First-principles data

CCSD(T)//ωB97X-D3(BJ) run on gas-phase dissociative electron attachment e⁻ + PMe2 → PMe⁻ + CH3 (remark: not checked against measurements) finished: 0 K thermochemical threshold energy = 2.24 eV
r2SCAN ΔSCF on r2SCAN+rVV10 geometries run on dried amorphous SiO2, with strained, exposed Si and 1.4 free OH per nm², F atom (bonded to Xe, and to Si of the surface) of intact adsorbed XeF2, coverage 0.69 per nm² (remark: not checked against measurements; one small patch, and a learned potential made the glass; the surface is metastable, as it has a lower form; at best metastable, as a reacted form is lower; less sure, as electrons probably drifted into a level that the hole pulls down) finished: F 1s CLS vs. Xe-bonded F in gas-phase XeF2 = 1.48 eV, final-state component ΔE_final of the F 1s shift from F bonded to Xe in XeF2 gas = -0.89 eV
HSE06 hybrid DFT run on bixbyite In2O3 (space group Ia-3), Ba on In's site, on the 8a site with 6 O neighbours at a mean 2.18 Å (remark: a lower state may be missing; not checked against measurements) finished: ZPL of the conduction-band-to-defect transition (initial charge state 0) = 1.85 eV, lattice relaxation energy for electron capture by the 0 charge state = 1.11 eV, average vibrational quantum for electron capture by a centre of charge 0 = 50 meV, lower bound on the HR factor for electron capture at charge 0 = 21.9, classical CC-diagram barrier to nonradiative electron trapping by a defect of charge 0 = 0.13 eV, free-to-bound emission peak (radiative electron capture, initial q = 0) = 0.75 eV
r2SCAN+rVV10 run on unsupported 6-cation-layer ZrO2 (110) slab cleaved from the tetragonal P42/nmc phase, indices for (a, b, c) = (3.6, 3.6, 5.2) Å, 2 NH3(ads) per 26 Å² on each side (remark: not checked against measurements) finished: E_rel of the parent crystal (reference: bulk monoclinic P21/c) = 60.9 meV per cation